ThMgCo₄ intermetallic in F4̄3m by r2SCAN => site magnetic moment (max.) 1.39 Bohr magnetons, magnetization 0.57 T, unsigned degree of spin polarisation at E_F 77 %, energy change from FM to the most stable non-FM ordering 10 meV per magnetic atom
Co6Ga2Se7S2 in Cm by r2SCAN => site magnetic moment (max.) 2.26 Bohr magnetons, magnetization 0.00 T
Cs5BiCrO3 in P21/m by r2SCAN => site magnetic moment (max.) 1.36 Bohr magnetons, magnetization 0.00 T, energy change from FM to the most stable non-FM ordering -86 meV per magnetic atom
Zr₂NiS (zirconium nickel sulfide) in P2₁/m by r2SCAN (remark: the magnetic order is undecided) => site magnetic moment (max.) 0.16 Bohr magnetons, magnetization 0.07 T, unsigned degree of spin polarisation at E_F 5 %, energy change from FM to the most stable non-FM ordering 2 meV per magnetic atom
Cr₂O₆Te in P4₂/mnm by r²SCAN+U => site magnetic moment (max.) 2.40 Bohr magnetons, magnetization 0.00 T, energy change from FM to the most stable non-FM ordering -25 meV per magnetic atom [lab value: ordered moment = 2.5 μB (tetragonal, for Cr, neutron diffraction)]
LiUF₆ (lithium uranium fluoride) in R3̄ by r²SCAN+rVV10 => site magnetic moment (max.) 0.87 Bohr magnetons, magnetization 0.11 T, energy change from FM to the most stable non-FM ordering 0.0 meV per magnetic atom
EuIr₃P (europium iridium phosphide) in I4/mmm by r2SCAN => site magnetic moment (max.) 6.54 Bohr magnetons, magnetization 0.88 T, unsigned degree of spin polarisation at E_F 39 %, energy change from FM to the most stable non-FM ordering 3 meV per magnetic atom
Mn4Ni4PtZn in R-3m by r2SCAN => site magnetic moment (max.) 3.80 Bohr magnetons, magnetization 1.76 T, unsigned degree of spin polarisation at E_F 24 %, energy change from FM to the most stable non-FM ordering 34 meV per magnetic atom
La2MnO4 in I4/mmm by r²SCAN+rVV10 (remark: the magnetic order is undecided) => site magnetic moment (max.) 3.67 Bohr magnetons, magnetization 0.55 T, unsigned degree of spin polarisation at E_F 29 %, energy change from FM to the most stable non-FM ordering 1 meV per magnetic atom
HfFeSb in Pnma by r2SCAN => site magnetic moment (max.) 2.05 Bohr magnetons, magnetization 0.00 T, unsigned degree of spin polarisation at E_F 0.0 %, energy change from FM to the most stable non-FM ordering -81 meV per magnetic atom
MnO₆Sr₂Te in I4/m by r²SCAN+U => site magnetic moment (max.) 4.18 Bohr magnetons, magnetization 0.00 T, energy change from FM to the most stable non-FM ordering -33 meV per magnetic atom
Mn3ThN4 in I-42m by r2SCAN => site magnetic moment (max.) 3.19 Bohr magnetons, magnetization 0.38 T, unsigned degree of spin polarisation at E_F 90 %, energy change from FM to the most stable non-FM ordering -166.9 meV per magnetic atom
potassium hexafluoromolybdate(III) in P2₁/c by r²SCAN+U (remark: the magnetic order is undecided) => site magnetic moment (max.) 1.75 Bohr magnetons, magnetization 0.20 T, energy change from FM to the most stable non-FM ordering 0.0 meV per magnetic atom
AlCoLi₄Ni₂O₈ in P1̄ by r2SCAN => site magnetic moment (max.) 1.80 Bohr magnetons, magnetization 0.00 T, energy change from FM to the most stable non-FM ordering -51.8 meV per magnetic atom
NpPd₂Ge₂ (neptunium palladium germanide) in P2₁/m by r2SCAN => site magnetic moment (max.) 3.85 Bohr magnetons, magnetization 0.00 T, unsigned degree of spin polarisation at E_F 0.0 %, energy change from FM to the most stable non-FM ordering -16 meV per magnetic atom
V11Ga2Al3 in Cmm2 by PBE => site magnetic moment (max.) 0.35 Bohr magnetons, magnetization 0.07 T, unsigned degree of spin polarisation at E_F 5 %, energy change from FM to the most stable non-FM ordering 6 meV per magnetic atom
Ba₂EuTaO₆ (barium europium tantalum oxide) in R3̄ by r2SCAN => site magnetic moment (max.) 5.92 Bohr magnetons, magnetization 0.00 T, energy change from FM to the most stable non-FM ordering -7 meV per magnetic atom
TlCrSe₂ (thallium chromium selenide) in P6₃/mmc by r2SCAN (remark: the magnetic order is undecided) => site magnetic moment (max.) 2.99 Bohr magnetons, magnetization 0.37 T, unsigned degree of spin polarisation at E_F 80 %, energy change from FM to the most stable non-FM ordering 2.1 meV per magnetic atom
MnSiP2 in I-42d by r²SCAN+rVV10 => site magnetic moment (max.) 3.91 Bohr magnetons, magnetization 0.00 T, energy change from FM to the most stable non-FM ordering -212 meV per magnetic atom
As₂Ba₂Mn₃O₂ in I4/mmm by r2SCAN => site magnetic moment (max.) 3.96 Bohr magnetons, magnetization 0.00 T, unsigned degree of spin polarisation at E_F 0.0 %, energy change from FM to the most stable non-FM ordering -298 meV per magnetic atom
europium(II) sulfate in I4₁/amd by r2SCAN => site magnetic moment (max.) 6.78 Bohr magnetons, magnetization 0.97 T, energy change from FM to the most stable non-FM ordering 1 meV per magnetic atom
CuVO₃ (copper vanadium oxide) in Cmcm by r2SCAN => site magnetic moment (max.) 0.71 Bohr magnetons, magnetization 0.34 T
Tl₄Ca₃Mn₂S₇ (thallium calcium manganese sulfide) in P3m1 by r2SCAN => site magnetic moment (max.) 4.06 Bohr magnetons, magnetization 0.00 T, energy change from FM to the most stable non-FM ordering -231 meV per magnetic atom
CsCrV2O7 in P2/c by r²SCAN+U (remark: the magnetic order is undecided) => site magnetic moment (max.) 2.38 Bohr magnetons, magnetization 0.24 T, energy change from FM to the most stable non-FM ordering 0.0 meV per magnetic atom
Sr₂CoTcO₆ (strontium cobalt technetium oxide) in C2/m by r²SCAN+U => site magnetic moment (max.) 2.62 Bohr magnetons, magnetization 0.00 T, energy change from FM to the most stable non-FM ordering -2 meV per magnetic atom
Cu₂FeSe₄Si in I4̄2m by r2SCAN => site magnetic moment (max.) 3.28 Bohr magnetons, magnetization 0.00 T, energy change from FM to the most stable non-FM ordering -15 meV per magnetic atom
Gd₂RhAl₃ intermetallic in P6₃/mmc by PBE => site magnetic moment (max.) 7.09 Bohr magnetons, magnetization 1.44 T, unsigned degree of spin polarisation at E_F 45 %, energy change from FM to the most stable non-FM ordering 9 meV per magnetic atom
Bi₄NiCoO₈ (bismuth nickel cobalt oxide) in P1̄ by r²SCAN+U (remark: the magnetic order is undecided) => site magnetic moment (max.) 2.52 Bohr magnetons, magnetization 0.00 T, energy change from FM to the most stable non-FM ordering -63.6 meV per magnetic atom
Ir₂VGa intermetallic in I4/mmm by r2SCAN => site magnetic moment (max.) 0.30 Bohr magnetons, magnetization 0.06 T, unsigned degree of spin polarisation at E_F 61 %, energy change from FM to the most stable non-FM ordering 1 meV per magnetic atom
Cu₂FeVO₄ (copper iron vanadium oxide) in P2₁/m by r²SCAN+U => site magnetic moment (max.) 3.97 Bohr magnetons, magnetization 0.00 T, energy change from FM to the most stable non-FM ordering -31 meV per magnetic atom
fresnoite-type Cs₂O₈V₃ by r²SCAN+U (remark: the magnetic order is undecided) => site magnetic moment (max.) 0.66 Bohr magnetons, magnetization 0.05 T, energy change from FM to the most stable non-FM ordering 0.0 meV per magnetic atom
Fe8GeSi3O16 in P-4m2 by r²SCAN+U => site magnetic moment (max.) 3.49 Bohr magnetons, magnetization 0.00 T, energy change from FM to the most stable non-FM ordering -3.3 meV per magnetic atom